DFT results

[rev-vdW-DF2] (NH2 + H)/Si(100)-(2×1) with one pair on every dimer and all pairs oriented alike along the row, band of the twist of NH2 bonded to Hf and Si (one mode per cell) at the reacting site after the step N-H* + Hf(NEtMe)4 → N-Hf(NEtMe)3* + HNEtMe, A_cell = 1.2 nm² (remark: the product may have lower forms): vibrational frequency in the harmonic approximation = 921 cm^-1
[rev-vdW-DF2] reaction CoCp(CO)2* → Co(CO)2* + (Cp)* on Co/Si-terminated CoSi(100) precovered with 5.1 I per nm², lateral cell area: 1.56 nm² (remark: DFT didn't follow the whole path): stretched Co-C bond length in the TS geometry (bond breaking) = 2.62 Å, magnitude of the imaginary vibrational wavenumber at the saddle point, slab kept rigid = 45 cm^-1, q_Bader(ads) at the TS = -0.79 e, ZPVE correction to the forward barrier height = -0.09 eV
[B3LYP-D4/C-PCM with no outer waters] [AgBr(H2O)2](aq), distorted T-shaped, singlet: maximum harmonic frequency ω_max = 3840 cm^-1
[HSE06 on r2SCAN geometries] amorphous In-Zn mixed oxide with a molar In-to-Zn ratio of 1:2, O atom (bonded to 2 In and 2 Zn; 2.98 Å from the defect) at interstitial H (charge -1; as H on metal; nearest metals Zn at 1.6 Å, In at 1.8 Å, Zn at 2.4 Å, Zn at 2.9 Å and Zn at 3.1 Å) (remark: such values missed their lab check; a learned potential made the glass; usually not the lowest form at this charge): ¹⁷O quadrupolar coupling constant C_Q = 2.70 MHz
[harmonic transition-state theory on optB88-vdW//rev-vdW-DF2] HCOOH* fragmentation step giving HCO* + OH* on an Rh(100) slab (remark: the same calculation in rev-vdW-DF2 missed its lab check on barriers): base-10 logarithm of the forward reaction rate constant in s⁻¹ at 200 °C = 8.6, base-10 logarithm of the forward reaction rate constant in s⁻¹ at 300 °C = 9.1, base-10 logarithm of the forward reaction rate constant in s⁻¹ at 400 °C = 9.4, lg(k_rev/s⁻¹) at 300 °C, site-normalised, unit coverages = 3.9, log10 of the reactive sticking coefficient at 300 °C = -0.4
[r2SCAN] amorphous In-Ga-Zn-O (In:Ga:Zn = 2:1:2), O atom (bonded to 3 In and 1 Zn; 2.88 Å from the defect) at an O vacancy holding one H (charge -1; as H on metal; the missing O was bonded to 3 In and 1 Ga; nearest metals Ga at 1.8 Å, In at 2.2 Å, In at 2.4 Å, In at 2.5 Å and Ga at 3.4 Å) (remark: such values missed their lab check; a learned potential made the glass; it may ionize in a larger cell; metals trap two of the electrons, and in HSE06 such forms are almost never as stable as charge +1): ¹⁷O quadrupolar coupling constant C_Q = 3.25 MHz, quadrupolar asymmetry parameter ηQ = 0.22
[LC-ωPBE-D3(BJ)/SMD//B3LYP-D4] the aqueous cleavage of the Ti-O bond of TiF3-OSi(OH)3 (a cluster model of a silicate of Ti) by H2O2 (keeping its O-O bond), 3 further explicit waters, etchant at 1 mol/L, a path on which the metal first binds the new group (remark: this method missed its lab check; the metal has fewer neighbors than in many solids, so may react far more easily than its film; the metal may hold too few waters; ωB97M-V's barriers on metals are below measured ones; forms with a further bridge, which can be much lower, were left out): Gibbs free energy of activation ΔG‡ at 25 °C for the greatest climb from the reactants or any previously reached minimum = 29.7 kJ mol⁻¹, log10 of the pseudo-first-order Eyring rate constant per bond in s⁻¹ at 25 °C and 1 mol/L etchant = 7.6
[r2SCAN molecular dynamics] bare GaAs(110), recoil ejection of As from the surface, kick 50° from the outward normal at a random open azimuth to the As atom, which has 3 As-Ga bonds to the surface and is outermost, 1.35 nm² cell at 0 K, one trajectory after a recoil of 10.06 eV: surface-normal KE of As (t = 139.68 fs) = 0.98 eV, surface-normal KE of As (t = 175.7 fs) = 0.73 eV
[r2SCAN+rVV10] pristine wurtzite ZnO(10-10), surface Zn atom (bonded to 3 O, and to Si of the adsorbate; 0.3 Å above the adsorbate-free surface's top heavy atom) beside the adsorbed product of the step SiCl3* → SiCl2* + Cl* (earlier: Si2Cl6 dissociates at its bond to SiCl3; SiCl3 = trichlorosilyl), surface coverage 0.75 nm⁻² (remark: the product may have lower forms): shortest Zn–O bond length = 1.98 Å, Zn-O bond length (max) = 2.19 Å, surface–adsorbate Zn–Si bond length = 2.34 Å
[DD-r2SCAN] wurtzite gallium mononitride [P63mc], complex formed by a Fe-for-Ga substitution and a Zn-for-Ga substitution, total magnetization (μB): 4 for q = 0, 5 for q = -1, metastable minimum for q = 0 (remark: such barriers missed their lab check, and real ones can be far lower): classical electron-capture energy barrier from the crossing of the configuration-coordinate curves, initial charge 0 = 2.43 eV, Marcus barrier for hole capture in charge state -1 = 0.11 eV
[DD-r2SCAN] 4H-SiC [P63mc], C on Si's site next to interstitial F, on the hexagonal site of Si, net spin 1 μB at charge 0 and 0 μB at charge -1, in a metastable form at charge -1 (remark: one charge is never the lowest (negative U); the pair isn't bound at some charges; such values missed their lab check): photoluminescence linewidth at 0 K for recombination of a valence-band hole with the defect in charge state -1 = 0.57 eV
[PBEsol on HSE06 geometries] Si2N2O (disilicon dinitride oxide) [Cmc21], complex formed by an Al-for-Si substitution and a P-for-Si substitution, charge -1, spin 1/2, about C1 symmetry, nucleus: Si with 1 O at 1.62 Å and 3 N at 1.70 to 1.72 Å, 3.03 Å from the atom with the most spin (remark: this charge is never the stable one; the isotropic part lacks core polarization): ²⁹Si isotropic hyperfine coupling constant = 5.38 MHz, axial spin-dipolar term b of the ²⁹Si A-tensor (A∥ = a_iso + 2b) = -1.66 MHz
[r2SCAN] Mn on the Ni site at the coincidence interface between NiAl(110) and Si-terminated 3C-SiC(111), 1 solute per 1.16 nm², 10:14 surface unit cell match, twist angle 10.9°, SiC strain 1.4% and -0.6% (remark: this method missed its lab check; an idealized interface, with no sites tried inside the SiC; may not be fully relaxed): change in Griffith work of interfacial separation per solute atom (Rice-Wang, negative if embrittling), solute on the NiAl fracture surface = 0.41 eV, ΔW_sep (solute on the NiAl fracture surface) = 0.06 J/m²
[r2SCAN] bixbyite diindium trioxide [Ia-3], complex formed by a Ga-for-In substitution and an O self-interstitial, charge +1, C1 symmetry, atom: the defect's O, with 1 O, 1 Ga and 1 In as neighbours: ωE (stiffest axis, all other atoms clamped) = 773 cm^-1, Einstein wavenumber along the intermediate principal axis (all other atoms fixed) = 430 cm^-1, lowest principal Einstein frequency of the atom with the rest of the lattice held fixed = 225 cm^-1
[r2SCAN on HSE06 geometries] beta-Ga2O3 [C2/m], Te on O's site, charge +1, spin 1/2, on the O site with 3 Ga at a mean 1.91 Å, about Cs symmetry (remark: this charge is never the stable one): total spin population on the Ga atoms = 0.06 electrons, total spin population on the O atoms = 0.41 electrons, total spin population on the Te atoms = 0.53 electrons
[rev-vdW-DF2] cleavage of SiH2I2* into SiH2I* + I* on a CoSi2(111) slab terminated by Si and pre-covered by 3.6 CO per nm², lateral cell area: 1.12 nm² (remark: this method missed its lab check on clean surfaces' barriers; any barrier to entering the layer is left out): transition-state energy relative to the gas-phase reactant = -0.19 eV
[DD-PBE0 on HSE06 geometries] monoclinic zirconium(IV) oxide, complex formed by a Ti-for-Zr substitution and an O self-interstitial, charge -1, spin 1/2, about C1 symmetry, nucleus: Zr with 8 O at 2.07 to 2.35 Å, 2.13 Å from the atom with the most spin (remark: this charge is never the stable one; the isotropic part is numerically unsure by about 3 MHz; the isotropic part lacks core polarization): isotropic ⁹¹Zr HFCC = 14.6 MHz
[r2SCAN] InP (F-43m) with B on 6.25% of the In sites (1.2×10²¹ cm⁻³), periodic array of neutral dopants, at the undoped r2SCAN+rVV10 lattice, no spin-orbit coupling (remark: not checked against measurements): conduction band velocity renormalization v/v_undoped at the nominal Fermi level for one electron per dopant (corrected for Brillouin-zone folding) = 0.91, spectral weight of the unfolded conduction band at the level corresponding to one electron per dopant = 68 %, relative B weight in conduction-band states at the one-electron-per-dopant filling level = 5.5 %, replaced-atom character of the undoped conduction band at the energy corresponding to a filling of one electron per dopant = 3.7 %
[r2SCAN] cubic Y2O3 [Ia-3], Hf on Y's site next to interstitial O, charge -1, C1 symmetry, local vibrational mode: the 3rd highest of 3, mostly of atoms other than the defect's O (remark: its lab check passed, but had no case like this; may lie within the host's longitudinal optical band): vibrational frequency in the harmonic approximation = 629 cm^-1
[HSE06 ΔSCF] amorphous In3GaZn2O8 capped with amorphous HfO2, In atom (bonded to 5 O at 2.00 to 2.28 Å; 3.6 Å from the defect's centre; 2.9 Å into the amorphous In3GaZn2O8 from the interface) at N on O's site with added H (charge +5; spin moment 1 μB; 1.8 Å into the amorphous In3GaZn2O8 from the interface) in a stack (remark: atoms' shifts narrowly missed their lab check; one small model of the interface; the mean of any spin-split line; includes a wider rearrangement of the stack; atoms move off their sites): ΔEB(In 3d) relative to the same atom in the defect-free system = 1.12 eV
[rev-vdW-DF2//r2SCAN+rVV10] I/ZrN(100) with 1.2 I atoms nm⁻² adsorbed on the originally clean surface, reaction HI(g) → I(surface) + 1/2 H2(g), A = 0.84 nm² per surface cell (remark: not checked against measurements): cumulative average reaction energy up to this coverage, starting from zero = -2.43 eV
[HSE06] monoclinic hafnium(IV) oxide [P21/c], complex formed by a Nb-for-Hf substitution and a S-for-O substitution, charge -1, spin 1, on the O site with 3 Hf at a mean 2.08 Å, about C1 symmetry, nucleus: Hf with 6 O at 2.04 to 2.34 Å and 1 S at 2.37 Å, 4.41 Å from the atom with the most spin (remark: hardly checked against measurements for such a metal; the isotropic part lacks core polarization): ¹⁷⁷Hf HFC principal value Aii (lowest in magnitude) = 8.91 MHz, intermediate-magnitude principal value of the ¹⁷⁷Hf hyperfine tensor = 9.47 MHz, largest-magnitude principal value of the ¹⁷⁷Hf hyperfine tensor = 11.1 MHz
[PBEsol ΔSCF on HSE06 geometries] SiO2/Si(001) structure after nitridation, O atom (bonded to 2 Si at 1.59 to 1.60 Å with an angle of 168°; 4.0 Å from the defect's centre; 2.9 Å into the amorphous SiO2 from the interface) at a Si dangling bond (backed by three Si, a model of the Pb1 centre) with added F (charge 0; at the interface) in a stack (remark: atoms' shifts narrowly missed their lab check; one small model of the interface): ΔBE(O 1s) vs. the interior mean of defect-free amorphous SiO2 = 0.16 eV, initial-state O 1s CLS vs. the mean line of the defect-free a-SiO2 interior = 0.12 eV, core-hole screening part of the oxygen 1s XPS peak shift from the mean position inside the defect-free amorphous SiO2 layer = 0.04 eV
[HSEsol] alpha-aluminum(III) oxide [R-3c], complex formed by a Mg-for-Al substitution and a Si-for-Al substitution, most stable configuration of each charge state (remark: not checked against measurements): lowest eigenvalue of the elastic dipole tensor in charge state 0 (positive for lattice expansion) = 1.3 eV, intermediate eigenvalue of the elastic dipole tensor in charge state 0 (positive for lattice expansion) = 1.3 eV, elastic dipole tensor, max. principal value (q = 0, > 0 for expansion) = 1.4 eV